| compound | space group | case | functional | remark | result |
|---|---|---|---|---|---|
| ZnCaBa2 | No. 123 | - | r2SCAN | - | quadrupole coupling size (Ca) 0.118 MHz; highest NQR line (Ca) 0.025 MHz; field gradient Vzz (Zn) 1.00 ×10²¹ V/m²; field gradient's asymmetry (Zn) 0.00; quadrupole coupling size (Zn) 2.96 MHz; highest NQR line (Zn) 0.888 MHz |
| CaRhIrSn2 | P4/nmm | 193Ir Mössbauer spectrum | r2SCAN | - | quadrupole splitting (Ir) -1.19 mm/s; field gradient Vzz (Ir) -7.75 ×10²¹ V/m²; field gradient's asymmetry (Ir) 0.00 |
| Au4BaGe2 | No. 12 | Au-197 Mossbauer data | r2SCAN | - | quadrupole splitting (Au) -2.47 mm/s; field gradient Vzz (Au) -22.6 ×10²¹ V/m²; field gradient's asymmetry (Au) 0.44 |
| Y3Mg3Au2Ga | P-62m | - | r2SCAN | - | field gradient Vzz (Au) 18.5 ×10²¹ V/m²; field gradient's asymmetry (Au) 0.00; quadrupole coupling size (Au) 245 MHz; highest NQR line (Au) 122 MHz |
| TiEuRbO4 | No. 129 | - | r2SCAN | - | site moments (Eu) 5.95 μB |
| γ-TiAl | P4/mmm | Ti 2p core level, reference: titanium, in space group 194 | r2SCAN | - | binding energy shift -0.27 eV; screening part of the shift 0.09 eV |
| Pnma MoO3(100) on Cmc21 Bi2SiO5(100) | - | - | r2SCAN+rVV10 with HSE06 band edges | this method missed its lab check | conduction offset (film less substrate) -2.18 eV |
| Cs2H6TeO6Cl2 | P21/c | electrons | r2SCAN with spin–orbit coupling | - | Seebeck coefficient at 300 K (doping 1e+21 per cm³) -20 μV/K |
| Pt9CoNb2 | No. 123 | - | r2SCAN | - | field gradient Vzz (Nb) -0.54 ×10²¹ V/m²; field gradient's asymmetry (Nb) 0.26; quadrupole coupling size (Nb) 4.16 MHz; highest NQR line (Nb) 0.690 MHz; field gradient Vzz (Co) 4.56 ×10²¹ V/m²; field gradient's asymmetry (Co) 0.10 |
| IrRuLa2P2O2 | No. 115 | - | r2SCAN | - | quadrupole coupling size (Ru) 6.00 MHz; highest NQR line (Ru) 1.80 MHz; field gradient Vzz (Ir) 14.3 ×10²¹ V/m²; field gradient's asymmetry (Ir) 0.00; quadrupole coupling size (Ir) 282 MHz; highest NQR line (Ir) 141 MHz |
| Hf2Cu on CdZnTe2(001) | - | - | r2SCAN with HSE06 band edges | this method failed its lab check | electron barrier 0.17 eV; hole barrier 1.30 eV |
| Hf7Ca2O16 | No. 148 | neutral hafnium vacancy, 18f site at (0.0, 0.37, 0.89), Hf-rich conditions | r2SCAN | - | unrelaxed formation energy 18.34 eV; change of net moment 2 μB |
| Hf4NiPt | I422 | - | r2SCAN | - | field gradient Vzz (Pt) -6.80 ×10²¹ V/m²; field gradient's asymmetry (Pt) 0.00 |
| rhombohedral LaAlO3 | R-3c | F on O's site next to a vacancy of O | PBE0 | - | transition level above valence band (+3/+2) 3.82 eV; transition level above valence band (+2/+1) 4.14 eV |
| Ga5Gd3O12 garnet | - | 300 K | r2SCAN | - | frequency below which heat is carried (50%) 45 cm-1; frequency below which heat is carried (90%) 81 cm-1 |
| AuPdZr | No. 107 | Au-197 Mossbauer data | r2SCAN | - | quadrupole splitting (Au) -1.65 mm/s; field gradient Vzz (Au) -15.6 ×10²¹ V/m²; field gradient's asymmetry (Au) 0.00 |
| ordered AgAlTe0.5S1.5 | No. 5 | - | r2SCAN | - | rms displacement along one axis at 298 K (Ag) 0.174 Å; rms displacement along one axis at 298 K (Al) 0.106 Å; rms displacement along one axis at 298 K (Te) 0.119 Å; rms displacement along one axis at 298 K (S) 0.114 Å |
| Hg5Te4Se | R3m | electrons | HSE06 with spin–orbit coupling | - | highest power factor over relaxation time (300 K) 1.6 ×10¹⁰ W/(m K² s); highest power factor over relaxation time (600 K) 3.2 ×10¹⁰ W/(m K² s); highest power factor over relaxation time (900 K) 4.8 ×10¹⁰ W/(m K² s) |
| C14H14CdCl2N2O | No. 2 | - | r2SCAN+rVV10 shifted to the HSE06 gap | - | Abbe number 5.5 |
| chalcopyrite ZnGeP2 | - | - | HSE06 with spin–orbit coupling | - | undoped Seebeck coefficient (a, 900 K) 42 μV/K |
| BeCu2SiSe4 | No. 121 | - | r2SCAN | signs depend on the cell's orientation | electrons' part of the Pockels coefficient (r41) 0.07 pm/V; electrons' part of the Pockels coefficient (r63) 0.08 pm/V |
| NiFeLaP2 | No. 119 | - | r2SCAN with spin–orbit coupling | - | magnetic anisotropy constant 0.21 MJ/m³; magnetic anisotropy energy 0.11 meV per magnetic atom |
| B6C | No. 166 | n-type carriers | HSE06 with spin–orbit coupling | - | Seebeck coefficient at 300 K (doping 1e+18 per cm³) -64 μV/K; Seebeck coefficient at 300 K (doping 1e+19 per cm³) -194 μV/K; Seebeck coefficient at 300 K (doping 1e+20 per cm³) -78 μV/K |
| InVO4 | Cmcm | on the r2SCAN structure | evGW0 | - | computed least direct gap 5.64 eV |